We ran HSE06 on r²SCAN geometries on a Ga atom (bonded to 4 O; 3.17 Å from the defect) at interstitial H (charge -1; as a hydroxyl; nearest metals Ga at 2.4 Å, Zn at 2.7 Å, Ga at 2.7 Å, Ga at 3.0 Å and Zn at 3.1 Å) in amorphous oxide of Ga and Zn in the atomic ratio 2:1 (remark: such values missed their lab check; a learned potential made the glass; metals trap two of the electrons) and found that its gallium-71 quadrupolar coupling C_Q is -23.3 MHz.
We ran r2SCAN on a Ga atom (bonded to 5 O at 1.86 to 2.04 Å) in amorphous oxide of Ga and Zn in the atomic ratio 1:2 (pristine, quenched model 6) (remark: such values missed their lab check; a learned potential made the glass; the sign means little, as η is near 1) and found that its gallium-71 quadrupolar coupling C_Q is -8.2 MHz and its quadrupolar asymmetry is 0.97.
When a Ga atom (bonded to 4 O; 2.99 Å from the defect) at interstitial H (charge +1; as a hydroxyl; nearest metals Ga at 2.4 Å, Zn at 2.5 Å, Ga at 3.0 Å, Ga at 3.1 Å and Ga at 3.2 Å) in amorphous oxide of Ga and Zn in the atomic ratio 5:1 is calculated with LAK on r²SCAN geometries (remark: such values missed their lab check; a learned potential made the glass), the gallium-71 quadrupolar coupling C_Q is 21.7 MHz.
We ran r2SCAN on a Ga atom (bonded to 5 O; 3.62 Å from the defect) at an O vacancy (charge +2; the missing O was bonded to 2 In, 1 Ga and 1 Zn; nearest metals In at 2.0 Å, Zn at 2.0 Å, In at 2.4 Å, Ga at 2.6 Å and Ga at 3.6 Å) in amorphous oxide with a metal composition of In:Ga:Zn = 2:3:1 (remark: such values missed their lab check; a learned potential made the glass) and found that its gallium-71 quadrupolar coupling C_Q is -12.7 MHz and its quadrupolar asymmetry is 0.88.
When a Ga atom (bonded to 5 O; to 4 O without the defect; 2.55 Å from the defect) at interstitial H (charge -1; as a hydroxyl; nearest metals Ga at 2.3 Å, Ga at 2.5 Å, Ga at 2.6 Å, Zn at 2.6 Å and In at 2.6 Å) in amorphous oxide with a metal composition of In:Ga:Zn = 2:1:2 is calculated with HSE06 on r²SCAN geometries (remark: such values missed their lab check; a learned potential made the glass; metals trap two of the electrons, and in HSE06 such forms are almost never as stable as charge +1; includes a lasting rearrangement of the glass), the gallium-71 quadrupolar coupling C_Q is 19.2 MHz.
We ran r2SCAN on a Ga atom (bonded to 4 O at 1.82 to 1.86 Å) in amorphous Ga-Zn oxide (Ga:Zn = 1:1) (defect-free, quenched sample 7) (remark: such values missed their lab check; a learned potential made the glass) and found that its gallium-71 quadrupolar coupling C_Q is 7.5 MHz and its quadrupolar asymmetry is 0.86.
When a Ga atom (bonded to 4 O; 3.80 Å from the defect) at an O vacancy (charge 0; the missing O was bonded to 1 Ga and 3 Zn; nearest metals Ga at 1.6 Å, Zn at 1.7 Å, Zn at 2.6 Å, Zn at 2.8 Å and Ga at 3.2 Å) in amorphous oxide of Ga and Zn in the atomic ratio 1:5 is calculated with r2SCAN (remark: such values missed their lab check; a learned potential made the glass), the gallium-71 quadrupolar coupling C_Q is -8.6 MHz and the quadrupolar asymmetry is 0.70.
When a Ga atom (bonded to 4 O; 3.13 Å from the defect) at interstitial H (charge -1; as a hydroxyl; nearest metals Ga at 2.4 Å, Zn at 2.5 Å, In at 2.6 Å, In at 2.8 Å and In at 2.9 Å) in amorphous In-Ga-Zn oxide (In:Ga:Zn = 3:1:1) is calculated with r2SCAN (remark: such values missed their lab check; a learned potential made the glass; it may ionize in a larger cell; metals trap two of the electrons, and in HSE06 such forms are almost never as stable as charge +1; includes a lasting rearrangement of the glass), the gallium-71 quadrupolar coupling C_Q is -12.4 MHz and the quadrupolar asymmetry is 0.56.
When a Ga atom (bonded to 4 O at 1.80 to 1.86 Å) in amorphous oxide with a metal composition of In:Ga:Zn = 1:4:1 (pristine, quenched model 6) is calculated with HSE06 on r²SCAN geometries (remark: such values missed their lab check; a learned potential made the glass), the gallium-71 quadrupolar coupling C_Q is -18.5 MHz.
We ran HSE06 on r²SCAN geometries on a Ga atom (bonded to 4 O; 2.93 Å from the defect) at an O vacancy holding one H (charge +1; as H on metal; the missing O was bonded to 1 Ga and 3 Zn; nearest metals Zn at 1.8 Å, Zn at 2.0 Å, Zn at 2.3 Å, Ga at 2.9 Å and Zn at 3.4 Å) in amorphous In-Ga-Zn oxide (In:Ga:Zn = 2:1:3) (remark: such values missed their lab check; a learned potential made the glass; the sign means little, as η is near 1) and found that its gallium-71 quadrupolar coupling C_Q is -16.5 MHz.
When a Ga atom (bonded to 4 O; 2.90 Å from the defect) at an O vacancy (charge +2; the missing O was bonded to 1 In and 2 Ga; nearest metals Ga at 2.0 Å, Ga at 2.3 Å, In at 2.5 Å, Ga at 2.9 Å and Ga at 3.1 Å) in amorphous In-Ga oxide (In:Ga = 1:2) is calculated with r2SCAN (remark: such values missed their lab check; a learned potential made the glass), the gallium-71 quadrupolar coupling C_Q is 14.4 MHz and the quadrupolar asymmetry is 0.63.
We ran r2SCAN on a Ga atom (bonded to 4 O at 1.79 to 1.89 Å) (the lower in coupling of 2 such) in amorphous oxide of In and Ga in the atomic ratio 1:1 (pristine, quenched model 5) (remark: such values missed their lab check; a learned potential made the glass) and found that its gallium-71 quadrupolar coupling C_Q is -20.7 MHz and its quadrupolar asymmetry is 0.56.
When a Ga atom (bonded to 4 O; 3.80 Å from the defect) at an O vacancy holding two H (charge 0; as two H on metals; the missing O was bonded to 3 Ga; nearest metals Ga at 1.6 Å, Ga at 2.0 Å, Ga at 2.1 Å, Ga at 3.0 Å and Ga at 3.6 Å) in amorphous Ga2O3 is calculated with r2SCAN (remark: such values missed their lab check; a learned potential made the glass), the gallium-71 quadrupolar coupling C_Q is 14.0 MHz and the quadrupolar asymmetry is 0.75.
When a Ga atom (bonded to 5 O; 3.98 Å from the defect) at interstitial H (charge -1; as H on metal; nearest metals Ga at 1.7 Å, In at 1.8 Å, Ga at 2.3 Å, In at 2.8 Å and Ga at 3.6 Å) in amorphous oxide of In and Ga in the atomic ratio 1:5 is calculated with HSE06 on r²SCAN geometries (remark: such values missed their lab check; a learned potential made the glass; usually not the lowest form at this charge), the gallium-71 quadrupolar coupling C_Q is -15.6 MHz.
We ran HSE06 on r²SCAN geometries on a Ga atom (bonded to 4 O; 3.57 Å from the defect) at interstitial H (charge -1; as H on metal; nearest metals In at 1.8 Å, In at 2.0 Å, Ga at 2.4 Å, Ga at 3.3 Å and Ga at 3.6 Å) in amorphous oxide of In and Ga in the atomic ratio 2:1 (remark: such values missed their lab check; a learned potential made the glass; usually not the lowest form at this charge) and found that its gallium-71 quadrupolar coupling C_Q is 24.6 MHz.
When a Ga atom (bonded to 5 O; 3.61 Å from the defect) at an O vacancy (charge 0; the missing O was bonded to 3 In; nearest metals In at 1.6 Å, In at 2.2 Å, In at 2.6 Å, In at 2.8 Å and Ga at 3.0 Å) in amorphous oxide of In and Ga in the atomic ratio 3:1 is calculated with r2SCAN (remark: such values missed their lab check; a learned potential made the glass), the gallium-71 quadrupolar coupling C_Q is 22.5 MHz and the quadrupolar asymmetry is 0.78.
When a Ga atom (bonded to 4 O; to 5 O without the defect; 2.81 Å from the defect) at interstitial H (charge -1; as H on metal; nearest metals Ga at 1.5 Å, Ga at 2.6 Å, Ga at 2.8 Å, Ga at 3.4 Å and Zn at 3.4 Å) in amorphous oxide with a metal composition of In:Ga:Zn = 1:2:1 is calculated with r2SCAN (remark: such values missed their lab check; a learned potential made the glass; usually not the lowest form at this charge; includes a lasting rearrangement of the glass), the gallium-71 quadrupolar coupling C_Q is 23.5 MHz and the quadrupolar asymmetry is 0.07.
When a Ga atom (bonded to 4 O; 3.29 Å from the defect) at an O vacancy with one H 2.2 Å away (charge -1; as H on metal; the missing O was bonded to 1 In, 1 Ga and 1 Zn; the metals nearest to the vacant site are In at 1.6 Å, Ga at 1.7 Å, Zn at 2.5 Å, Zn at 2.7 Å and Ga at 3.7 Å) in amorphous InGaZnO4 is calculated with HSE06 on r²SCAN geometries (remark: such values missed their lab check; a learned potential made the glass; metals trap two of the electrons, and in HSE06 such forms are almost never as stable as charge +1), the gallium-71 quadrupolar coupling C_Q is 9.4 MHz.
When a Ga atom (bonded to 5 O at 1.82 to 2.19 Å) in amorphous In-Ga-Zn oxide (In:Ga:Zn = 5:1:3) (defect-free, quenched sample 6) is calculated with r2SCAN (remark: such values missed their lab check; a learned potential made the glass), the gallium-71 quadrupolar coupling C_Q is 10.6 MHz and the quadrupolar asymmetry is 0.75.
We ran LAK on r²SCAN geometries on a Ga atom (bonded to 4 O; 3.53 Å from the defect) at an O vacancy (charge 0; the missing O was bonded to 2 Ga and 1 Zn; nearest metals Ga at 1.5 Å, Ga at 1.6 Å, Zn at 1.9 Å, Ga at 3.5 Å and Zn at 3.5 Å) in amorphous In-Ga-Zn oxide (In:Ga:Zn = 1:3:2) (remark: such values missed their lab check; a learned potential made the glass) and found that its gallium-71 quadrupolar coupling C_Q is 17.3 MHz.
We ran HSE06 on r²SCAN geometries on a Ga atom (bonded to 5 O at 1.86 to 2.30 Å) in amorphous oxide with a metal composition of In:Ga:Zn = 3:2:1 (pristine, quenched model 3) (remark: such values missed their lab check; a learned potential made the glass) and found that its gallium-71 quadrupolar coupling C_Q is 12.6 MHz.
When a Ga atom (bonded to 4 O at 1.81 to 1.89 Å) in amorphous oxide with a metal composition of In:Ga:Zn = 5:1:6 (pristine, quenched model 7) is calculated with HSE06 on r²SCAN geometries (remark: such values missed their lab check; a learned potential made the glass), the gallium-71 quadrupolar coupling C_Q is -17.4 MHz.
When a Ga atom (bonded to 4 O; 3.33 Å from the defect) at interstitial H (charge -1; as H on metal; nearest metals Zn at 1.6 Å, Zn at 1.7 Å, Zn at 2.8 Å, Zn at 2.8 Å and Ga at 2.9 Å) in amorphous oxide with a metal composition of In:Ga:Zn = 1:3:6 is calculated with HSE06 on r²SCAN geometries (remark: such values missed their lab check; a learned potential made the glass; usually not the lowest form at this charge; includes a lasting rearrangement of the glass), the gallium-71 quadrupolar coupling C_Q is 19.2 MHz.